Simulation summary

tetragonal ZnCoB (space group #129) by MS-PBEl -> calculated energy band gap 0.0 eV
monoclinic Cd₂Mg₂HgZnS₆ (space group #8) by DFT-PBEsol -> average electronic part of the relative permittivity 5.820, static refractive index n(0) averaged over directions 2.413
SnSiSe3 (space group R-3) by AM05 -> hole effective mass (harmonic mean over directions) 0.573 m_e
monoclinic Cd₃In₂GaP₃Se₃ (space group #8), under 2 GPa by DFT (LDA) -> atomic volume 24 Å3/atom
tetragonal Ni₂Cu₂Al (space group #139), +2% (001) biaxial strain by PET-OMat-S (machine-learned potential) -> strain energy 0.910 meV/atom, average in-plane normal stress (+ tensile, − compressive) 0.743 GPa
cubic Ti₆In₂CN (space group #225) by DFT-r2SCAN -> formation energy from the elements -0.8 eV/atom
orthorhombic Sr₂CuRuFe₂Si₄ (space group #21) by DFT-PBEsol (remark: doubtful) -> net spin moment 0.0 Bohr magnetons per atom
Al4BAs3Sb2 (space group R3m) by DFT-r2SCAN (remark: without LO-TO splitting) -> highest-frequency Γ mode without LO–TO splitting 611 1/cm